Simulation summary

gaseous SiBr(NMe2)3, name: bromotris(dimethylamino)silane by PBE0-D3(BJ)//ωB97X-D3(BJ) (remark: not checked against measurements) → vertical ionization energy 7.91 eV, adiabatic ionization energy 7.34 eV
CH₃ adsorbate layer on the Si termination of HfSi(210) (axis convention b < c < a), periodic surface cell of 1.07 square nanometres by r²SCAN+rVV10//rev-vdW-DF2 (remark: not checked against measurements; at best metastable in rev-vdW-DF2; a forced packing, past saturation) → mean adsorption energy per adsorbate (negative if bound) (13.1 per nm²) -1.00 eV
uncovered (0001) face of cobalt, reacted HBr (split into Br (on Co) and H (on Co)), at a coverage of 1.19/nm² by r²SCAN on r²SCAN+rVV10 geometries (remark: other products may be lower) → work function with the adsorbate 4.91 eV
a free-standing (100) film of 6 cation layers cut from monoclinic (P21/c) ZrO2, bare by HSE06 on r²SCAN+rVV10 geometries (remark: this method missed its lab check; the k-mesh can miss a band edge) → ionisation energy (from the bulk band edge, mean of both faces) 8.52 eV
CH₃CH(CH₃)O adsorbate on the silicon-terminated (111) face of TiSi₂ in the C54 structure by optB88-vdW//rev-vdW-DF2 (remark: the same calculation in rev-vdW-DF2 missed its lab check) → formation energy (against CH4(g), H2O(g) and H2(g)) 0.88 eV
the gas-phase reaction Bi(OSiMe3)3 → Bi(OSiMe3)2 + OSiMe3 by CCSD(T)//PBE0-D3(BJ) (remark: not checked against measurements) → bond dissociation enthalpy at 298 K 362.7 kJ/mol
HCHO* → CH₂* + O* on Ir(211) by RPBE//rev-vdW-DF2 (remark: not checked against measurements) → reaction energy (each species adsorbed separately) -0.66 eV
first intermediate in the aqueous cleavage of the Si-N bond of SiF3-N(SiH3)2 (a cluster model of silicon nitride) by water (helped by NH4⁺), 3 further explicit waters, etchant at 1 mol/L, associative path; at this point: adduct by ωB97M-V/SMD//B3LYP-D4 → Si-N Wiberg bond order (bond to the leaving group) 0.74, intrinsic atomic orbital charge on the central Si 1.98 e, intrinsic atomic orbital charge on the leaving N -1.33 e, Si-O Wiberg bond order (new bond) 0.56
Mo(CO)(PF₃)⁻ + CO channel of dissociative attachment to Mo(CO)₂(PF₃) in the gas phase by B2GP-PLYP-D3(BJ)//ωB97X-D3(BJ) (remark: not checked against measurements) → thermochemical threshold energy at 0 K 1.29 eV
clean (0001) facet of Ru, reaction Ru(EtCp)2 → C14H17Ru* + H* (by C-H scission; Ru(EtCp)2 = bis(ethylcyclopentadienyl)ruthenium) at a full inhibitor layer of hexafluoroacetylacetone (enol) (bound by Hhfac → C5HO2F6* + ½ H2; 2.5 per nm²), less one molecule per cell,, A = 1.57 nm², P = 10 Pa by transition-state theory on r²SCAN+rVV10 (remark: not checked against measurements; assumes that the H is carried off; with estimated vibrations) → log10 of the net rate per site in s⁻¹, ignoring competing reactions (150 °C) 4.2, log10 of the net rate per site in s⁻¹, ignoring competing reactions (250 °C) 4.1, log10 of the net rate per site in s⁻¹, ignoring competing reactions (350 °C) 4.1
GaMe3 adsorbed on diamond(100)-(2×1), with one H on each dimer atom, molecularly adsorbed at 0.99 per nm² by r²SCAN+rVV10 → deformation energy of the surface 0.00 eV, deformation energy of the adsorbate 0.01 eV, interaction energy of the deformed adsorbate and surface -0.46 eV, nonlocal dispersion term of the adsorption energy -0.33 eV
amorphous In-Ga-Zn oxide (In:Ga:Zn = 4:1:1), O atom (bonded to 3 In; 3.86 Å from the defect) at interstitial H (charge +1; as a hydroxyl; nearest metals Zn at 2.5 Å, In at 2.6 Å, Ga at 2.6 Å, In at 2.7 Å and In at 3.0 Å) by HSE06 on r²SCAN geometries (remark: such values missed their lab check; a learned potential made the glass; the sign means little, as η is near 1) → quadrupole coupling C_Q of ¹⁷O 5.43 MHz
isolated Au atom on defective free-standing ML 1T-TiS₂ (one V_S, upper S sublayer) by r²SCAN+rVV10 (remark: this method missed its lab check) → binding energy (at its deepest site, against the free atom, positive if bound) 3.43 eV, energy relative to the free atom (at the transition state for passing through) -0.82 eV, energy relative to bulk Au (at its deepest site) 0.38 eV, energy relative to bulk Au (at the transition state for passing through) 3.00 eV, energy relative to an adatom on the pristine sheet (at its deepest site) -1.58 eV, energy relative to an adatom on the pristine sheet (at the transition state for passing through) 1.04 eV
the gas-phase dissociation TaCl4(SMe) → TaCl4 + SMe by B2GP-PLYP-D3(BJ)//ωB97X-D3(BJ) (remark: not checked against measurements) → bond dissociation energy at 0 K 2.93 eV
alpha-quartz O₂Si [P3₂21], As_Si–Al_Si, q = -1, S = 1/2, approximately C1 symmetry by DD-PBE0 on HSE06 geometries (remark: this charge is never the stable one) → net spin on all the Al atoms 0.00 electrons, net spin on all the As atoms 0.42 electrons, net spin on all the O atoms 0.57 electrons, net spin on all the Si atoms 0.01 electrons
H-terminated Si(110) except at the reaction site, reaction SiH2Cl2(g) → SiHCl2* + H* (dissociative adsorption; SiHCl2 goes to the Ge atom and H to the Si atom) at two bonded surface atoms (bare Si and bare Ge), 1.25 nm² simulation cell by r²SCAN+rVV10 (remark: not checked against measurements) → adsorption energy before reaction (negative if bound) -0.40 eV, reaction energy (from the separated reactants to the product) -2.17 eV
aqueous reaction in which a water molecule, assisted by HF, cleaves the Si-Br bond of SiH₃-Br, microsolvated by 3 extra waters, 1 mol/L etchant, associative route by PBE0-D3(BJ)/SMD//B3LYP-D4 (remark: this method missed its lab check; the change with temperature is unreliable; rough, as its top isn't a saddle) → log10 of the Eyring rate per bond in s⁻¹ (80 °C, 1 mol/L of etchant) 7.3
Pd₂Si [P6̄2m], Si_Pd, Pd site, Wyckoff position 3f by PBEsol + dilute-defect thermodynamics (remark: not checked against measurements; the crystal distorts easily, so it may depend on the cell; may depend on the cell's size) → effective formation energy at low temperature (stoichiometric crystal) 2.53 eV
gas-phase dissociative ionization e⁻ + Et2S2 → CH3CHSSCH2CH3 + H⁺ + 2 e⁻, parent molecule: diethyl disulfide by r²SCAN-D4//ωB97X-D3(BJ) (remark: not checked against measurements) → thermochemical threshold energy at 0 K 17.33 eV
F⁻-mediated hydrolysis of the Si–Ge linkage in the SiGe model compound Si(GeH₃)(OH)₂-GeH₃ under aqueous conditions, 3 more waters included explicitly, 1 mol dm⁻³ etchant, proceeds directly with no adduct by ωB97M-V/SMD//B3LYP-D4 (remark: this method missed its lab check) → electronic energy of the reactant complex relative to the separated reactants -58.1 kJ/mol, electronic energy of the first transition state relative to the separated reactants (Si-O forms, Si-Ge breaks and H transfer) 0.1 kJ/mol, electronic energy of the intermediate relative to the separated reactants (with the bond broken and a new group on the center) -37.5 kJ/mol, electronic energy of the second transition state relative to the separated reactants (H transfer) -29.9 kJ/mol, electronic energy of the product complex relative to the separated reactants -142.7 kJ/mol
GaN:Ge (P6_3mc, N_Ge = 6.1×10²⁰ cm⁻³, substitutional on 1.39% of the N sublattice), regularly spaced neutral dopants, constrained to the pristine r2SCAN cell, no SO coupling by TASK on r²SCAN geometries (remark: not checked against measurements) → shift of the valence band edge on doping (aligned at the host's cores) -0.063 eV, spectral weight kept by the valence band edge 77 %, share of the valence band edge on Ge 0.7 %, spin splitting of the valence band edge (minority minus majority) 0.012 eV, shift of the conduction band edge on doping (aligned at the host's cores) 0.051 eV, spectral weight kept by the conduction band edge 96 %
Si(100)-(2×1), with one F on each dimer atom, etch step F2(g) → F (on a further Si) + F (on the site's neighbour Si and the site's own Si), with the surface's Si-Si (the named bond) parted (the first reaction of F2 near the Si-Si back bond of (*Ge)(*Si)(*SiF)SiF; Ge in place of one of the site's Si neighbours), 1.18 nm² cell by RPBE//r²SCAN+rVV10 (remark: not checked against measurements) → adsorption energy before reaction (negative if bound) 0.19 eV, reaction energy (from the separated reactants to the product) -4.85 eV
amorphous In-Ga oxide (In:Ga = 1:2), O atom (neighbours Ga at 1.83 Å (which has 5 O), Ga at 1.86 Å (4 O), In at 2.37 Å (3 O); 3.74 Å from the defect) at an O vacancy holding one H (charge -1; as H on metal; the missing O was bonded to 1 In and 3 Ga; nearest metals In at 2.0 Å, Ga at 2.1 Å, Ga at 2.2 Å, Ga at 2.4 Å and Ga at 3.2 Å) by DFT-r2SCAN (remark: not checked against measurements; a learned potential made the glass; metals trap two of the electrons, and in HSE06 such forms are almost never as stable as charge +1; without the cell's charged background, about 0.2 eV higher per unit of positive charge; with the core hole its sign may differ) → initial-state O 1s binding-energy shift (relative to its element's mean in the defect-free film) -0.25 eV, initial-state O 1s binding-energy shift (relative to the same atom without the defect) -0.42 eV
EtSH adsorbed on Ge(100)-(2×1), with one H on each dimer atom, molecularly adsorbed at 0.78 per nm² by rev-vdW-DF2//r²SCAN+rVV10 (remark: not checked against measurements) → adsorption energy (negative if bound) -0.27 eV
B₄LaOs₄ [P4₂/n], relaxed using the r2SCAN functional by HSE06 + Boltzmann transport with a constant mean free path (remark: the same calculation in r2SCAN missed its lab check) → apparent carrier density from the size of the mean Hall coefficient at 295 K 1.18 ×10²² cm⁻³, Hall mobility at 295 K per nm of mean free path 2.55 cm²/(V s)
polar Pca2₁ ZrO₂ containing Sr on 3.12% of cation sites together with compensating O-site vacancies on 1.56% of O sites, film orientation (001), +2% biaxial strain, Zr₃₁SrO₆₃ simulation cell, one quasi-random structure by r²SCAN+rVV10 → volume per cation site 35.12 Å³, mean polar displacement of the anions from their fluorite sites 0.255 Å, mean in-plane stress (positive if tensile) 7.6 GPa
a-InGaZnO (In:Ga:Zn = 2:1:1), O atom (bonded to 2 In and 1 Ga at 1.86 to 2.16 Å), non-defective cell, melt-quench realization 1 by r²SCAN with semicore states (remark: such values missed their lab check; a learned potential made the glass) → quadrupole coupling C_Q of ¹⁷O 5.09 MHz
the gas-phase dissociation GeBr2 → GeBr + Br by ωB97M-V//ωB97X-D3(BJ) (remark: not checked against measurements) → bond dissociation energy at 0 K 3.34 eV
interstitial oxygen in a monoclinic ZrO₂(010) stack between TiN(001) electrodes, N = 9.2×10¹³ cm⁻², 2.1 Å from the electrode's outermost plane at interface 2 by DFT-PBEsol (remark: one site in one model; the defect moves or rebonds away from this site) → number of Bader electrons that the electrode gains from the defect -0.61, Bader charge of the O atom -1.31 e
sixth transition state in the aqueous cleavage of the Si-N bond of Si(NH2)3-N(CH3)SiH3 (a cluster model of SiCN) by HF with H3O⁺, 3 further explicit waters, etchant at 1 mol/L, its parts already together, associative path; at this point: Si-N breaks by ωB97M-V/SMD//B3LYP-D4 → Si-N Wiberg bond order (bond to the leaving group) 0.12, intrinsic atomic orbital charge on the central Si 1.82 e, intrinsic atomic orbital charge on the leaving N -0.84 e
B2 AlIr by DFT-PBEsol (remark: not checked against measurements) → Fermi surface area summed over both spins 13.4 Å⁻², mean Fermi velocity 9.03 ×10⁵ m/s, density of states at the Fermi level 0.194 states/(eV atom)
amorphous indium zinc oxide with an atomic In:Zn ratio of 1:2, O atom (bonded to 1 In and 3 Zn at 1.95 to 2.25 Å), non-defective cell, melt-quench realization 1 by HSE06 on r²SCAN geometries (remark: such values missed their lab check; a learned potential made the glass) → quadrupole coupling C_Q of ¹⁷O -3.47 MHz